Computed values

With r²SCAN+rVV10, we obtain for the (100) surface of MgHf2Ni2 in P4/mbm (14.4 Å film) an E_surf of 2.31 J/m^2.
With WC, we obtain for the (0001) surface plane of rhombohedral Rh3Al4 in R-3m, No. 166 (6.7 Å thick film) (remark: doubtful: it includes the strain energy of another functional's geometry) an E_surf of 1.65 J/m^2.
With DFT (r2SCAN), we obtain for the (11-20) surface plane of hexagonal PdAg in P-6m2, No. 187 (5.6 Å thick film) an E_surf of 1.46 J/m^2.
Calculations on the (110) surface of Cr3Si4 in I4/mmm (6.4 Å film) with hybrid DFT (HSE06) (remark: doubtful: it includes the strain energy of another functional's geometry) yield an E_surf of 2.09 J/m^2.
With r²SCAN+D3(BJ)-ATM, we obtain for the (001) surface plane of tetragonal YCu4 in I4/mmm, No. 139 (6.7 Å thick film) an E_surf of 1.47 J/m^2.
With DFT (PBEsol), we obtain for the (100) surface plane of tetragonal MnNbO4 in I-4m2, No. 119 (3.9 Å thick film) an E_surf of 0.47 J/m^2.
With PET-OMat-S (machine-learned potential), we obtain for the (10-10) surface plane of hexagonal Hf2Mn3Fe in P6_3/mmc, No. 194 (4.2 Å thick film) an E_surf of 2.32 J/m^2.
Calculations on the (010) surface plane of monoclinic Ga2AlBAs4 in Cm, No. 8 (9.6 Å thick film) with PET-OMat-S (machine-learned potential) yield an E_surf of 0.52 J/m^2.
Calculations on the (010) surface plane of orthorhombic La2PtPd2 in Immm, No. 71 (13.3 Å thick film) with hybrid DFT (HSE06) (remark: doubtful: it includes the strain energy of another functional's geometry) yield an E_surf of 0.94 J/m^2.
Calculations on the (100) surface plane of orthorhombic NbWMo2 in Immm, No. 71 (6.3 Å thick film) with HISS (remark: doubtful: it includes the strain energy of another functional's geometry) yield an E_surf of 3.94 J/m^2.
Calculations on the (110) surface plane of cubic zinc telluride (ZnTe) in F-43m, No. 216 (8.6 Å thick film) with DFT (LDA) yield an E_surf of 0.41 J/m^2. When it is measured, the surface energy is 0.56 J/m² ((110) face, fracture energy, fracture experiments).
With DFT (r2SCAN), we obtain for the (110) surface of CaMgAu2 in P4/mmm (4.8 Å film) an E_surf of 0.74 J/m^2.
Calculations on the (010) surface plane of orthorhombic Ca2YAu2AgIn3 in Amm2, No. 38 (13.5 Å thick film) with hybrid DFT (HSE06) (remark: doubtful: it includes the strain energy of another functional's geometry) yield an E_surf of 0.95 J/m^2.
With hybrid DFT (HSE06), we obtain for the (001) surface plane of monoclinic LaAsP in P2_1/c, No. 14 (10.1 Å thick film) (remark: doubtful: it includes the strain energy of another functional's geometry) an E_surf of 1.03 J/m^2.
With optB88-vdW, we obtain for the (11-20) surface plane of trigonal Co2PtNiCu4 in P3m1, No. 156 (5.1 Å thick film) (remark: doubtful: it includes the strain energy of another functional's geometry) an E_surf of 2.24 J/m^2.
With SevenNet-l3i5 (machine-learned potential), we obtain for the (010) surface plane of orthorhombic yttrium(III) telluride (Y2Te3) in Fddd, No. 70 (12.1 Å thick film) an E_surf of 0.33 J/m^2.